Calculated properties

crystal	space group	method	result
TaVPd2Al2	P-4m2, no. 115	vdW-DF3-opt2	G_H 56.34 GPa; aggregate Young's modulus Y (VRH) 150.2 GPa; C11 234.6 GPa; C12 92.58 GPa; C13 121.3 GPa; C33 207.1 GPa
SrPtH2	R-3m, no. 166	PET-MAD-S 1.6 (machine-learned potential)	G_H 27.72 GPa; aggregate Young's modulus Y (VRH) 69.83 GPa; C11 89.14 GPa; C12 35.61 GPa; C13 22.21 GPa; C33 97.33 GPa
Mn6FeCoNi4	I4/mmm, no. 139	PET-OMat-S (machine-learned potential)	G_H 60.72 GPa; aggregate Young's modulus Y (VRH) 162.1 GPa; highest zone-center phonon frequency of the computed cell 273.2 cm-1; excess enthalpy over a mechanical mixture of P4/mmm Mn3FeNi2 and P4/mmm Mn3CoNi2 1.364 meV per atom; Voigt-Reuss-Hill Poisson ratio ν_VRH 0.335; longitudinal wave velocity of the polycrystalline aggregate 5.616 km/s
Cu2ZnSnSe2Te2	Fmm2, no. 42	PET-OMAD-S (machine-learned potential)	G_H 20.95 GPa; aggregate Young's modulus Y (VRH) 55.92 GPa; Voigt-Reuss-Hill Poisson ratio ν_VRH 0.335; longitudinal wave velocity of the polycrystalline aggregate 3.765 km/s; S-wave velocity of the polycrystalline material 1.877 km/s; Debye temperature from elastic constants 213.6 K